[CHGNet 0.3.0+D3(BJ) (machine-learned potential)] F6LiV (C2/m, #12): volume per atom = 12.8 Å³ per atom
[PBEsol] ordered Cs0.25K0.75AcCl4 (R-3m, #166): volume per atom = 31.0 Å³ per atom
[PBE0] CGeSi5Sn (I-4, #82): volume per atom = 18.5 Å³ per atom
[MEAM (force field)] Co5Pd3 (P3m1, #156): volume per atom = 12.6 Å³ per atom
[vdW-DF2] LaNa2S2Te2Y (P2/m, #10): volume per atom = 31.2 Å³ per atom
[r2SCAN] Cu2LaZn4 (I4/mmm, #139): volume per atom = 16.1 Å³ per atom
[r2SCAN] ordered AlP0.25As0.75 (P3m1, #156): volume per atom = 22.3 Å³ per atom
[PBEsol] Co2FeNb3Ti6 (Cmmm, #65): volume per atom = 14.8 Å³ per atom